Calculated properties

BiSF in P3m1 by rSCAN (remark: doubtful: it includes the strain energy of another functional's geometry) => heat of formation -1.35 eV atom⁻¹
orthorhombic UPt2 in Cmcm, No. 63 by SevenNet-0 (machine-learned potential) => heat of formation -0.75 eV atom⁻¹
cubic Mg2Ga6N in Fm-3m, No. 225 by PBEsol => average volume per atom 17.5 Å^3/atom
orthorhombic Sr2Cu2O5 in Pbam, No. 55, -1.2% uniaxial strain parallel to [100] by PET-OMAD-S (machine-learned potential) => E(ε) − E(0) 0.672 meV per atom, tension-positive uniaxial stress -1.479 GPa
IrPd2 in I4/mmm, at 12 GPa by r²SCAN => relative change in volume ΔV/V0 -4.364 %
BeHg2SSe2 in P3m1 by PBEsol => density of states within about 0.2 eV of the Fermi energy 0.431 states/eV per atom
monoclinic Rb2SnPbAsBi in Cm, No. 8 by HLE17 (remark: doubtful: the gap is so narrow that the bands may be crossed or inverted) => theoretical band-gap energy 0.05 eV
Nb4Si3 in I4/mmm by PET-OMat-S (machine-learned potential) => VRH shear modulus G 67.86 GPa, modulus of elasticity (Hill average) 179.7 GPa, C11 243.6 GPa, C12 117.4 GPa, C13 120.7 GPa, C33 345.0 GPa
HfZr2S3Se3 in R3, -1% uniaxial strain along [11-20] by r²SCAN+D3(BJ) => direction-averaged hole mass mh (harmonic mean) 0.327 m_0, E(ε) − E(0) 0.991 meV per atom, tension-positive uniaxial stress -1.263 GPa
Bi2Sn3Sb6 in R3m, at 2 GPa by r²SCAN => a 4.363 angstrom, length of lattice vector c 59.36 angstrom, calculated density 7.660 g cm⁻³, mean distance to the closest neighbouring atom 2.996 angstrom, shortest center-to-vertex distance in the Bi coordination polyhedron 3.018 angstrom, maximum distance from Bi to its first-shell neighbors 3.318 angstrom
LiCoC4O4 in P-43m, at 6 GPa by PBEsol => average volume per atom 15.2 Å^3/atom
Rb2GeBr3Cl2I in P1, Cm order with 40% unlike pairs by PBEsol => strong-absorption onset (α = 10 μm⁻¹) 4.711 eV, spectral reflectance at 589 nm 12.77 %, RI at 589 nm 2.048, extinction coefficient k at 589 nm 0.318, RI at 193 nm 2.153, extinction coefficient k at 193 nm 0.968
LaAlS3 in R-3c, -3% uniaxial strain along [1-100] by optB88-vdW (remark: doubtful: the cells may differ in a second way, such as a distortion that only some of them made, so their differences needn't come from the stated change) => theoretical band-gap energy 1.41 eV
InGa5B2As8 in R3m by PET-OMat-S (machine-learned potential) (remark: without LO-TO splitting) => highest Γ-point phonon frequency 605 cm^-1
orthorhombic Sb5Ga3As8 in Pmm2, No. 25 by PBEsol => average volume per atom 27.1 Å^3/atom
InGa6P7 in I-4m2, -1% biaxial strain in the (110) plane by PET-OMat-S (machine-learned potential) => E(ε) − E(0) 1.714 meV per atom, mean in-plane stress σ∥ (positive = tensile) -1.266 GPa
trigonal HfTi2SSe5 in P3m1, No. 156 by rev-vdW-DF2 => average volume per atom 22.1 Å^3/atom
orthorhombic VCrB8 in Pmn21, No. 31, P = 8 GPa by SG4 => density of states within about 0.4 eV of the Fermi energy 0.242 states/eV per atom
tetragonal Zr2PtNi3Si4 in P-4m2, No. 115 by PET-OMat-S (machine-learned potential) => VRH shear modulus G 58.64 GPa, modulus of elasticity (Hill average) 157.6 GPa, C11 233.6 GPa, C12 107.4 GPa, C13 152.7 GPa, C33 230.7 GPa
hexagonal Zr3N in P6322, No. 182, lattice parameters set to Zr3O values by SevenNet-0 (machine-learned potential) => C44 43.87 GPa, ν (Hill average) 0.366, longitudinal wave velocity of the polycrystalline aggregate 5.477 km/s, transverse elastic wave velocity in the polycrystal 2.517 km/s, ΘD (elastic) 320.6 K
orthorhombic Ca2Cu2Zn in Immm, No. 71 by r²SCAN => heat of formation -0.17 eV atom⁻¹
triclinic ScSeS in P-1, No. 2 by mTASK (remark: doubtful) => direction-averaged hole mass mh (harmonic mean) 0.348 m_0
tetragonal WFeIr2 in P4/mmm, No. 123, lattice parameters set to NbFeIr2 values by MACE-MPA-0 (machine-learned potential) => C44 171.6 GPa, ν (Hill average) 0.221, longitudinal wave velocity of the polycrystalline aggregate 5.124 km/s, transverse elastic wave velocity in the polycrystal 3.067 km/s, ΘD (elastic) 414.6 K
trigonal InSnCrF6 in P3, No. 143 by rVV10 (remark: doubtful) => direction-averaged hole mass mh (harmonic mean) 6.309 m_0